gas-phase dissociation Ti(NMe2)2 → Ti(NMe2) + NMe2 / ωB97M-V//ωB97X-D3(BJ) (remark: not checked against measurements; a ground state's spin is unsure) / bond dissociation energy at 0 K: 3.46 eV
adsorbate-free Ru(0001), Mo atom (in ClMoO2; bonded to 2 O and Cl, and to Ru of the surface) of the adsorbed product of the step MoO2Cl2 → MoO2Cl* + Cl*, coverage 0.99 per nm² / RPBE ΔSCF on r²SCAN+rVV10 geometries (remark: not checked against measurements; the product may have lower forms; less sure for a transition metal in a compound) / core-level Mo 3d5/2 binding-energy shift (relative to Mo bonded to 2 O and 2 Cl in gaseous MoO2Cl2, after adding the adsorbate-free surface's work function): -5.04 eV
(110)-oriented TiO₂/GeO₂ superlattice in the rutile structure, 1 and 3 cation planes in turn, stress-free, space group Pmmm, the ideal rutile cell's axes a ≤ b, single domain at 0 K and fixed strain / r²SCAN+rVV10 with PBEsol's Born charges and ε∞ (remark: this method missed its lab check; functionals disagree on whether it's polar; undoped rutile TiO2 comes out much too soft) / lowest principal static permittivity: 18.4 / middle principal static permittivity: 26.3 / highest principal static permittivity: 182
EtNH2 adsorbed on Si0.5Ge0.5(100)-(2×1), with one H on each dimer atom, coverage 0.82 per nm², intact / r²SCAN+rVV10 (remark: not checked against measurements; one random arrangement of the alloy) / adsorption energy (negative if bound): -0.33 eV
the (31-42) twin boundary in hcp Ti / PBEsol + Landauer transport (remark: the same calculation in r2SCAN missed its lab check; may depend on the cell's size; its magnetic state is unsure) / specific resistance of one spin channel alone (spin up): 5.20 fΩ m² / specific resistance of one spin channel alone (spin down): 5.20 fΩ m²
H-covered In0.5Ga0.5P(001)-2×2, reaction Mg(C5H5)2(g) + H* → MgC5H5* + C5H6(g) (exchange with a surface group; the molecule's C atom bonds to the surface group's H atom, and the rest of the molecule stays on the surface) at a surface P atom, one H on each dimer, 1.28 nm² cell / rev-vdW-DF2//r²SCAN+rVV10 (remark: not checked against measurements; one random arrangement of the alloy) / activation barrier (from the adsorbed state): 0.64 eV / transition-state energy (relative to the separated reactants): -0.14 eV / reverse barrier (from the adsorbed products): 0.11 eV / overall barrier (largest rise from any state to a later one, desorption included): 0.85 eV
near-interface Si vacancy in Si₃N₄/Si(001), 5.5 Å into the Si from interface 2, at a site bonded to 4 Si, Fermi level at the VBM of Si, against Si / HISS (remark: one site in one model; not checked against measurements) / formation energy (charge 0): 3.13 eV / formation energy (charge -1): 4.46 eV / formation energy (charge -2): 6.13 eV
beta-Ga₂O₃ [C2/m, #12], As at the O position (As_{O}), on the O site with 3 Ga neighbours at a mean 1.91 Å, net spin 1 μB at charge 0 and 0 μB at charge -1 / HISS (remark: one charge is never the lowest (negative U)) / mass-weighted displacement ΔQ between the charge states (0/-1): 3.55 amu^½ Å / largest displacement of an atom between the charge states (0/-1): 0.25 Å
substrate-free Hf₀.₅Zr₀.₅O₂ film 6 cation layers thick, cut parallel to the (-111) plane of the monoclinic P21/c crystal, Hf and Zr in alternate planes, bare, doped with 2 La for Hf and 1 O vacancy per 44 Å² cell, dopants in the outermost cation layer / one-shot HSE06 on r²SCAN+rVV10 orbitals and geometries (remark: not checked against measurements) / solution energy (taking up hexagonal La2O3 and giving off monoclinic HfO2): -0.550 eV per La
C54 TiSi₂ [Fddd, #70], Zn at the Ti position (Zn_{Ti}) / RPBE (remark: not checked against measurements) / lowest principal value of the elastic dipole (positive if it expands the crystal): -0.9 eV / middle principal value of the elastic dipole (positive if it expands the crystal): 3.2 eV / highest principal value of the elastic dipole (positive if it expands the crystal): 4.8 eV
amorphous HfO2 with 6.7 OH per nm², reaction O-[C3H9Si]* + Hf(NMe2)4 → O-Hf(NMe2)3* + [C3H9Si]NMe2 (Hf(NMe2)4 = tetrakis(dimethylamido)hafnium) at a full inhibitor layer of (dimethylamino)trimethylsilane (bound by SiMe3(NMe2) + H* → SiC3H9* + C2H7N; 2.5 per nm²), less one molecule per cell,, 1.19 nm² cell / r²SCAN+rVV10 (remark: not checked against measurements; one patch of a glass that a learned potential made; other bonds change too) / reaction energy (from the separated reactants to the adsorbed products): -1.70 eV / reaction energy (from the separated reactants to the separated products): -0.61 eV
a regular Si-Si bond near the interface of SiO2 on Si(001), 0.2 Å into the amorphous SiO2 from interface 2, total charge 0, reaction: Si-Si + NH3 → Si-NH2 + H-Si / DFT-r2SCAN (remark: one path at one site in one model; the bonds that change differ from those named; not checked against measurements) / forward barrier: 2.92 eV / reverse barrier: 0.82 eV / reaction energy (final less initial state): 2.10 eV
gaseous RhCp(OH2), name: aqua(cyclopentadienyl)rhodium / PBE0-D3(BJ)//ωB97X-D3(BJ) (remark: the singlet is spin-contaminated, so the true gap is probably about twice this) / electronic energy of the singlet relative to the triplet: 0.26 eV
the aqueous cleavage of the Si-O bond of Si(OH)3-OTi(OH)3 (a cluster model of a silicate of Ti) by acid hydrolysis with H3O⁺, 3 further explicit waters, etchant at 1 mol/L, associative path / r²SCAN-D4/SMD//B3LYP-D4 (remark: this method missed its lab check; the change with temperature is unreliable; the metal has fewer neighbors than in many solids, so may react far more easily than its film; the metal may hold too few waters; forms with a further bridge, which can be much lower, were left out) / log10 of the Eyring rate per bond in s⁻¹ (80 °C, 1 mol/L of etchant): 1.3 / log10 of the Eyring rate per bond in s⁻¹ (160 °C, 1 mol/L of etchant): 1.2
gas-phase reaction Co(SiCl3)(CO)4 → Co(SiCl3)(CO)3 + CO / PBE0-D3(BJ) (remark: this method missed its lab check; a ground state's spin is unsure) / bond dissociation enthalpy at 298 K: 155.6 kJ/mol / reaction entropy at 298 K and 1 bar: 169 J/(mol K)
the reaction CH2CNCH2* → CH2N* + CH2C* on Al-terminated θ-CuAl2(001) / RPBE//rev-vdW-DF2 (remark: the surface itself rearranges; the barrier may be too low, as DFT didn't follow the whole path) / activation barrier from the adsorbed reactant: 1.15 eV